Computed values

When Ca4Na4AsP3 (P-43m) is calculated with HLE16 (remark: doubtful), the hole effective mass (harmonic mean over directions) is 2.097 m0.
When SnPbMg2Se4 (P2/m) is calculated with TASK, the hole effective mass (harmonic mean over directions) is 0.299 m0.
When TiMgCs2Te4 (I-42m) is calculated with rMS-RPBEl, the hole effective mass (harmonic mean over directions) is 1.290 m0.
We ran PBEsol on ZnCaC2N4 (R-3m) (1 + 1 superlattice) (remark: doubtful) and found that its hole effective mass (harmonic mean over directions) is 0.944 m0.
When InYCO (P63mc) is calculated with r2SCAN, the hole effective mass (harmonic mean over directions) is 0.531 m0.
When InRbCs2F4 (P2/m) is calculated with PBEsol (remark: doubtful), the hole effective mass (harmonic mean over directions) is 1.516 m0.
When BiAgTl2Cl6 (Fm-3m) is calculated with mBJ, the hole effective mass (harmonic mean over directions) is 0.465 m0.
We ran PBEsol on PbCd2S2Se (Cmc21) and found that its hole effective mass (harmonic mean over directions) is 1.078 m0.
We ran r2SCAN on Sr3SSe2 (Immm) and found that its hole effective mass (harmonic mean over directions) is 0.497 m0, its VRH shear modulus G is 31.51 GPa, its E_Hill is 77.29 GPa, its isotropic Poisson ratio (VRH) is 0.226 and its aggregate compressional wave velocity V_P is 4.605 km/s.
We ran PBEsol on K2TlInBr4 (P2/m) (remark: doubtful) and found that its hole effective mass (harmonic mean over directions) is 1.402 m0.
We ran r2SCAN on LaAcCs2SeS3 (Pm) (remark: doubtful) and found that its hole effective mass (harmonic mean over directions) is 0.834 m0.
We ran EV93 on Zn2HgCdS4 (R3m) and found that its hole effective mass (harmonic mean over directions) is 0.508 m0.
When AlGa4N5 (I-4) is calculated with PBEsol, the hole effective mass (harmonic mean over directions) is 0.428 m0, the VRH shear modulus G is 107.9 GPa, the E_Hill is 272.4 GPa, the C11 is 307.6 GPa and the C12 is 115.6 GPa.
When ZrCs2Br5I (I4mm) is calculated with PBEsol, the hole effective mass (harmonic mean over directions) is 0.829 m0, the VRH shear modulus G is 5.92 GPa, the E_Hill is 15.00 GPa, the C11 is 19.38 GPa and the C12 is 4.91 GPa.
When SnMgPb3Te5 (R3m) is calculated with PBEsol, the hole effective mass (harmonic mean over directions) is 0.110 m0.
When Pb2HfTiO6 (Cm) is calculated with PBEsol, the hole effective mass (harmonic mean over directions) is 1.166 m0, the VRH shear modulus G is 49.69 GPa, the E_Hill is 130.7 GPa, the maximum zone-centre vibrational frequency of the computational cell is 794.2 cm⁻¹, the excess enthalpy over a mechanical mixture of Ima2 PbHfO3 and Ima2 PbTiO3 is 4.868 meV/atom and the isotropic Poisson ratio (VRH) is 0.315.
When CdCaPH (P63mc) is calculated with LDA, the hole effective mass (harmonic mean over directions) is 0.533 m0.
We ran OFR2 on Pt3SnS8 (C2/m) (remark: doubtful) and found that its hole effective mass (harmonic mean over directions) is 1.431 m0.
When Nb2S5 (C2/c) is calculated with vdW-DF2, the hole effective mass (harmonic mean over directions) is 0.574 m0.
When ScClI2 (C2/m) is calculated with rev-vdW-DF2, the hole effective mass (harmonic mean over directions) is 0.808 m0.
When Sr2ScSbO6 (C2/m) is calculated with PBEsol (remark: doubtful), the hole effective mass (harmonic mean over directions) is 1.941 m0.
When SnMg3CaN4 (Cm) is calculated with PBEsol (remark: doubtful), the hole effective mass (harmonic mean over directions) is 1.149 m0.
We ran r2SCAN on AlIn4PAs4 (R3m) and found that its hole effective mass (harmonic mean over directions) is 0.109 m0.
When Tl2LaAcSeS3 (Pm) is calculated with optB86b-vdW, the hole effective mass (harmonic mean over directions) is 0.433 m0.
We ran TASK on BeCd3S3Te (R3m) (remark: doubtful) and found that its hole effective mass (harmonic mean over directions) is 0.601 m0.
When HfPt3S6Se2 (P3m1) is calculated with optPBE-vdW, the hole effective mass (harmonic mean over directions) is 1.378 m0.
We ran r2SCAN on Nb2Ca3O8 (C2/m) and found that its hole effective mass (harmonic mean over directions) is 1.746 m0.
We ran PBEsol on La4O4BrClI2 (I4mm) (remark: doubtful: it relaxed to a cell whose proportions differ from the given one's by over 8%) and found that its hole effective mass (harmonic mean over directions) is 0.708 m0, its VRH shear modulus G is 25.15 GPa, its E_Hill is 60.83 GPa, its maximum zone-centre vibrational frequency of the computational cell is 528.9 cm⁻¹, its excess enthalpy over a mechanical mixture of P4mm La2O2ClI and P4mm La2O2BrI is 2.009 meV/atom and its isotropic Poisson ratio (VRH) is 0.210.
When Al2BaS4 (I422) is calculated with LDA, the hole effective mass (harmonic mean over directions) is 1.630 m0.
When Cd7S3Te4 (Imm2) is calculated with BLYP (remark: doubtful: the gap is so narrow that the bands may be inverted), the hole effective mass (harmonic mean over directions) is 0.147 m0.
When SrBO3 (P1) is calculated with r2SCAN (remark: doubtful), the hole effective mass (harmonic mean over directions) is 3.185 m0.
When GeSi3 (P-3m1) is calculated with PBEsol (remark: doubtful: the gap is so narrow that the bands may be inverted), the hole effective mass (harmonic mean over directions) is 0.203 m0.